First-principles data

Task: estimate the SevenNet-l3i5+D3(BJ) (machine-learned potential) result for BaSrZrSnO6 [F-43m] (-1.2% biaxial strain in the (001) plane).
Answer: elastic strain energy 4.440 meV/atom and mean in-plane stress (negative in compression) -4.212 GPa

Task: estimate the DFT-PBE result for an ultrathin sheet of Bi3SbTe6 (uniaxial strain ε_xx = +2.4%, x ∥ shortest lattice vector).
Answer: elastic strain energy 2.853 meV/atom and uniaxial membrane stress (negative in compression) 1.173 N/m

Task: estimate the rigid-ion Morse (force field) result for ZnSnO3 [No. 155] (biaxial ε_∥ = -1%, (0001) plane).
Answer: elastic strain energy 2.225 meV/atom and mean in-plane stress (negative in compression) -3.257 GPa

Task: estimate the MACE-MPA-0 (machine-learned potential) result for an ultrathin sheet of HfSnS2Se2 (uniaxial strain ε_xx = +0.5%, x ∥ shortest lattice vector).
Answer: elastic strain energy 0.193 meV/atom and uniaxial membrane stress (negative in compression) 0.299 N/m

Task: estimate the MACE-MPA-0 (machine-learned potential) result for PtNi3 [Cmmm] (+1.5% shear strain between [010] and [100]).
Answer: elastic strain energy 1.101 meV/atom and shearing stress 1.909 GPa

Q: What does DFT (LDA) give for MgZnO2 [P-4m2] (+1% biaxial strain in the (001) plane, other dimensions held)?
A: The elastic strain energy is 2.148 meV/atom and the mean in-plane stress (negative in compression) is 2.901 GPa.

Q: What does SevenNet-l3i5 (machine-learned potential) give for WGeSi [No. 38] (+1% uniaxial deformation along [010])?
A: The elastic strain energy is 1.344 meV/atom and the σ (uniaxial, tension positive) is 2.944 GPa.

Q: What does DFT-r2SCAN give for Zn3InAlO6 [No. 160] (biaxial ε_∥ = -0.5%, (0001) plane)?
A: The elastic strain energy is 0.625 meV/atom and the mean in-plane stress (negative in compression) is -1.509 GPa.

Q: What does MACE-MPA-0 (machine-learned potential) give for Ta3PtSi4 [Pm] (+2% biaxial strain in the (001) plane) (remark: doubtful: it relaxed to a cell whose proportions differ from the given one's by over 8%)?
A: The elastic strain energy is 4.882 meV/atom and the mean in-plane stress (negative in compression) is 2.441 GPa.

Task: estimate the GFN1-xTB (tight binding) result for TiO2 [No. 154] (biaxial ε_∥ = +2.4%, (0001) plane).
Answer: elastic strain energy 3.610 meV/atom and mean in-plane stress (negative in compression) 1.415 GPa

Task: estimate the PET-OMAD-S+D3(BJ) (machine-learned potential) result for ScAlO3 [No. 155] (biaxial ε_∥ = +2%, (0001) plane).
Answer: elastic strain energy 10.52 meV/atom and mean in-plane stress (negative in compression) 8.510 GPa

Task: estimate the MACE-MPA-0 (machine-learned potential) result for ordered In0.5Ga0.5P [No. 156] (biaxial ε_∥ = -2.25%, (10-10) plane).
Answer: elastic strain energy 10.09 meV/atom and mean in-plane stress (negative in compression) -3.061 GPa

Task: estimate the PET-OMAD-S+D3(BJ) (machine-learned potential) result for PtSn2Nb2S10 [No. 8] (+1.5% shear deformation between [001] and [010]).
Answer: elastic strain energy 0.536 meV/atom and shearing stress 0.591 GPa

Task: estimate the PET-OMat-S (machine-learned potential) result for ordered Mg0.75Zn0.25O [No. 221] (biaxial ε_∥ = +1%, (001) plane).
Answer: elastic strain energy 1.598 meV/atom and mean in-plane stress (negative in compression) 2.541 GPa

Q: What does SevenNet-l3i5 (machine-learned potential) give for Cr3AlB4 [No. 47] (+3% uniaxial deformation along [010])?
A: The elastic strain energy is 7.323 meV/atom and the σ (uniaxial, tension positive) is 8.996 GPa.

Q: What does DFT-PBE give for α-Si3N4 [No. 159] (biaxial ε_∥ = -2.25%, (0001) plane) (remark: doubtful)?
A: The elastic strain energy is 16.36 meV/atom.

Task: estimate the PET-OMat-S (machine-learned potential) result for Hf2NbMoN4 [No. 156] (biaxial ε_∥ = +0.8%, (0001) plane).
Answer: elastic strain energy 1.747 meV/atom and mean in-plane stress (negative in compression) 3.060 GPa

Task: estimate the PET-OMat-S (machine-learned potential) result for V3Co4NiSi4 [No. 6] (biaxial ε_∥ = -0.8%, (001) plane).
Answer: elastic strain energy 1.414 meV/atom and mean in-plane stress (negative in compression) -2.400 GPa

Task: estimate the SevenNet-l3i5 (machine-learned potential) result for YScTi2O7 [No. 5] (ε = +2% along [100], all other strain components zero).
Answer: elastic strain energy 3.523 meV/atom and σ (uniaxial, tension positive) 3.844 GPa

Q: What does PBE+D3(BJ) give for InGaAlAs3 [No. 156] (+1.5% uniaxial deformation along [11-20])?
A: The elastic strain energy is 1.355 meV/atom and the σ (uniaxial, tension positive) is 1.308 GPa.

Q: What does PET-OMat-S (machine-learned potential) give for CeNi4Cd [No. 216] (+0.75% uniaxial deformation along [001])?
A: The elastic strain energy is 0.270 meV/atom and the σ (uniaxial, tension positive) is 0.782 GPa.

Task: estimate the MACE-MPA-0 (machine-learned potential) result for Fe2W Laves phase (+1.2% shear deformation between [0001] and [1-100]).
Answer: elastic strain energy 0.535 meV/atom and shearing stress 1.169 GPa

Task: estimate the GFN1-xTB (tight binding) result for ordered AlP0.25As0.75 [No. 25] (biaxial ε_∥ = +1%, (001) plane).
Answer: elastic strain energy 1.106 meV/atom and mean in-plane stress (negative in compression) 0.808 GPa

Q: What does MACE-MPA-0 (machine-learned potential) give for Ta3Nb2VN6 [No. 143] (biaxial ε_∥ = -1.2%, (0001) plane)?
A: The elastic strain energy is 4.789 meV/atom and the mean in-plane stress (negative in compression) is -5.972 GPa.

Task: estimate the PET-OMat-S (machine-learned potential) result for Si2CGe [P3m1] (-0.5% biaxial strain in the (0001) plane).
Answer: elastic strain energy 0.335 meV/atom and mean in-plane stress (negative in compression) -0.682 GPa

Q: What does GFN1-xTB (tight binding) give for GeC3Si6 [No. 8] (+2% biaxial (001) strain at constant perpendicular cell length)?
A: The elastic strain energy is 11.15 meV/atom and the mean in-plane stress (negative in compression) is 5.571 GPa.

Q: What does SevenNet-0 (machine-learned potential) give for Nb2RuIrO8 [Cmmm] (-1.5% uniaxial strain along [010])?
A: The elastic strain energy is 2.347 meV/atom and the σ (uniaxial, tension positive) is -4.391 GPa.

Task: estimate the rigid-ion Morse (force field) result for kappa-Al2O3 (+2% biaxial (001) strain at constant perpendicular cell length).
Answer: elastic strain energy 12.02 meV/atom and mean in-plane stress (negative in compression) 10.64 GPa

Task: estimate the MACE-MPA-0 (machine-learned potential) result for BAlSb2 [No. 115] (+2.4% uniaxial deformation along [110]).
Answer: elastic strain energy 1.788 meV/atom and σ (uniaxial, tension positive) 1.035 GPa

Q: What does PET-OMAD-S (machine-learned potential) give for ordered W0.5Mo0.5N [No. 164] (biaxial ε_∥ = +1%, (11-20) plane)?
A: The elastic strain energy is 4.087 meV/atom and the mean in-plane stress (negative in compression) is 6.563 GPa.

Task: estimate the DFT-PBEsol result for a sheet of MoTe2 (+4.8% uniaxial strain along a shortest lattice vector).
Answer: elastic strain energy 18.17 meV/atom and uniaxial membrane stress (negative in compression) 3.283 N/m

Q: What does GFN1-xTB (tight binding) give for an ultrathin sheet of ordered W0.5Mo0.5S2 (uniaxially strained in-plane by +2%, normal to a shortest lattice vector)?
A: The elastic strain energy is 3.397 meV/atom and the uniaxial membrane stress (negative in compression) is 1.758 N/m.